Computed values

At the transition-state theory on rev-vdW-DF2//r²SCAN+rVV10 level, the reaction [C4H9O3P]H* + RuO4 → [C4H9O3P]ORuO2(OH)* at a full inhibitor layer of butylphosphonic acid (bound by BuPO3H2 + OH* → PC4H10O3* + H2O; 3.4 per nm²), less one molecule per cell, on a-SiO<sub>2</sub> with a surface OH coverage of 4.1 per nm² (1.45 nm² slab cell, gas phase at 10 Pa) (remark: not checked against measurements; one patch of a glass that a learned potential made; the slab has a lower form; with estimated vibrations) shows an Arrhenius E<sub>a</sub> of the reaction from the adsorbed state at 250 °C of 0.96 eV, a log10 of the first-order rate constant for reaction of the adsorbed species, in s⁻¹, at 250 °C of 2.8, a common logarithm of the rate coefficient for the reverse process (per second) at 250 °C of -1.5 and a log10 of the reaction probability per surface collision at 250 °C of -9.3.
According to HSE06 (relaxed in HSE06), F_O in amorphous In-Ga oxide (In:Ga = 1:2) (site: O, original bonds: O–Ga 1.87 Å, O–Ga 1.88 Å, O–Ga 2.04 Å) (remark: a learned potential made the glass; not checked against measurements; one site in one model) has a ΔE for filling V_O with ½F<sub>2</sub> (q = 0 → +1, E<sub>F</sub> = E<sub>CBM</sub>, negative if favorable) of -4.44 eV and a ΔE for filling V_O with ½F<sub>2</sub> (q = +2 → +1, E<sub>F</sub> = E<sub>CBM</sub>, negative if favorable) of -4.20 eV.
At the HSE06-D3//r²SCAN+rVV10 level, CO adsorbed on fluorinated anatase TiO<sub>2</sub>(101), with 5.2 terminal F and 5.2 bridging F per nm² (0.86 intact molecules per nm²) (remark: not checked against measurements) shows an E<sub>ad</sub> (negative values indicate attraction to the surface) of -0.18 eV.
At the ωB97M-V//ωB97X-D3(BJ) level, the fragmentation of an isolated MoF<sub>5</sub>(NCO) molecule into MoF<sub>5</sub>⁻ and NCO upon electron attachment (remark: not checked against measurements; far from the other functionals) shows a thermochemical onset at 0 K of -1.17 eV.
According to scalar-relativistic r²SCAN, a two-atom system of uncharged Br and Ag in free space (lowest electronic state identified) has a HOMO level at 1.3 Å separation of -6.61 eV, a HOMO level at 1.4 Å separation of -6.49 eV, a HOMO level at 1.5 Å separation of -6.41 eV, a HOMO level at 1.6 Å separation of -6.38 eV, a HOMO level at 1.8 Å separation of -6.37 eV and a HOMO level at 2 Å separation of -6.39 eV.
According to rev-vdW-DF2, the reaction 2 NH2* → NH3* + NH* on N/Ti-terminated TiN(100) (remark: not checked against measurements) has a reaction energy for separately adsorbed reactants and products of 0.42 eV.
According to ωB97X-D3(BJ), gaseous Co(C2H5)CpI(CO) has a molecular dipole moment of 5.07 D.
At the r²SCAN with semicore states level, an In atom (bonded to 5 O at 2.13 to 2.22 Å) in In-Ga-Zn oxide (amorphous, 2:1:1 metal atomic ratio) (pristine, quenched model 7) (remark: such values missed their lab check, which had only other elements; a learned potential made the glass) shows a C_Q(¹¹⁵In) of 301 MHz.
According to transition-state theory on ωB97M-V//r²SCAN+rVV10, bis(cyclopentadienyl)dihydridomolybdenum adsorbed on a-Al<sub>2</sub>O<sub>3</sub> with a surface OH coverage of 7.2 per nm² (1.11 nm² slab cell, gas phase at 10 Pa) (remark: not checked against measurements; one patch of a glass that a learned potential made; the slab has a lower form) has a log10 θ<sub>eq</sub> of the intact molecule at 250 °C, neglecting reactions of -2.5.
According to ωB97M-V/SMD//B3LYP-D4, the cleavage of the Si–Cl bond in Si(SiH<sub>3</sub>)<sub>3</sub>–Cl (a cluster model of halogen-etched silicon) by HF in aqueous solution (3 additional explicit water molecules, 1 M etchant, associative mechanism) (remark: this method missed its lab check; no saddle was found, so a constrained structure stands in for it) has an E<sub>el</sub>(TS2, Si–Cl cleavage) − E<sub>el</sub>(separated reactants) of 8.3 kJ mol⁻¹.
At the r²SCAN+rVV10 level, a free-standing (111) film of 10 cation layers cut from polar orthorhombic (Pca21) ZrO2 (polar axis c, with 1 × (OH⁻ added on the positive face and H⁺ added on the negative face) per 46 Å² cell) (remark: not checked against measurements) shows a percentage change from bulk in the separation of cation layers 7 and 8 (labelled from the positively polarised face) of -0.1 %, a percentage change from bulk in the separation of cation layers 8 and 9 (labelled from the positively polarised face) of 0.1 % and a percentage change from bulk in the separation of cation layers 9 and 10 (labelled from the positively polarised face) of -0.4 %.
At the r²SCAN+rVV10 level, adsorbed GeH<sub>2</sub> on bare Cu(111) (1.14 intact molecules per nm²) (remark: at best metastable, as a reacted form is lower in r2SCAN+rVV10) shows a net Bader charge of the adsorbate of -0.14 e and a work function change upon adsorption of -0.07 eV.
At the ωB97M-V//ωB97X-D3(BJ) level, the gas-phase dissociative electron attachment e⁻ + TaH2Cl3 → TaHCl3⁻ + H (remark: not checked against measurements) shows a thermochemical onset at 0 K of 0.76 eV.
According to LAK on r²SCAN geometries, an O atom (bonded to 4 In; 3.49 Å from the defect) at interstitial H (charge -1; as a hydroxyl; nearest metals In at 2.4 Å, In at 2.5 Å, In at 2.6 Å, In at 2.7 Å and In at 2.9 Å) in In-Ga-Zn oxide (amorphous, 10:1:1 metal atomic ratio) (remark: such values missed their lab check; a learned potential made the glass; the structure isn't a minimum in HSE06; it may ionize in a larger cell; metals trap two of the electrons, and in HSE06 such forms are almost never as stable as charge +1; includes a lasting rearrangement of the glass) has a NQCC C_Q for ¹⁷O of 1.95 MHz.
At the transition-state theory with Eckart tunneling on ωB97M-V//ωB97X-D3(BJ) level, the gas-phase reaction MoCl5 + HOSiH2OSiH2OH → Mo(OSiH2OSiH2OH)Cl4 + HCl (second reactant: a molecular model of a pair of neighbouring silanols; surface modeled: silica) (remark: not checked against measurements; a proton relay through the neighboring OH wasn't searched, and can be far lower) shows a common logarithm of the limiting high-pressure reaction probability per collision at 100 °C of -6.5, a common logarithm of the limiting high-pressure reaction probability per collision at 200 °C of -6.6, a common logarithm of the limiting high-pressure reaction probability per collision at 300 °C of -6.7 and a common logarithm of the limiting high-pressure reaction probability per collision at 400 °C of -6.7.
At the HSE06 (partly with r²SCAN force constants) + T-matrix and Boltzmann transport level, a substitutional gallium impurity in carbon in Fd-3m, No. 227 (1×10²⁰ cm⁻³ of defects in the -1 charge state, neglecting phonon-carrier scattering) (remark: the same calculation in r2SCAN missed its lab check on dopants that give free carriers) shows an average inverse relaxation time for phonon-defect scattering at 4 THz of 1.6 ns⁻¹, an average inverse relaxation time for phonon-defect scattering at 6 THz of 19 ns⁻¹, an average inverse relaxation time for phonon-defect scattering at 8 THz of 510 ns⁻¹, an average inverse relaxation time for phonon-defect scattering at 12 THz of 95 ns⁻¹, an average inverse relaxation time for phonon-defect scattering at 16 THz of 98 ns⁻¹ and an average inverse relaxation time for phonon-defect scattering at 24 THz of 100 ns⁻¹.